Calculated properties

## unsupported (010) nanosheet comprising 6 cationic layers of orthorhombic Pca21-Hf$_{0.5}$Zr$_{0.5}$O$_{2}$, polar axis c, Hf and Zr in alternate planes, 1×2 cell, bare
r²SCAN+rVV10 results
remark: not checked against measurements; it may have no barrier to the lower form; only metastable
magnitude of the vacuum-level offset between the two faces: 0.80 eV

## free-standing (101)-cut membrane of rutile-structured GeO$_{2}$ (P42/mnm) comprising 6 cationic layers, 2×1 cell, with 2 NH3 taken up on each face per 46 Å² cell
LDA on r²SCAN+rVV10 geometries results
remark: not checked against measurements; sensitive to the arrangement of H
magnitude of the vacuum-level offset between the two faces: 0.00 eV